Calculations on TaN (Fm-3m) with RPBE on rescaled r2SCAN geometries yield a bulk DOS at the Fermi level of 0.413 states/(eV atom).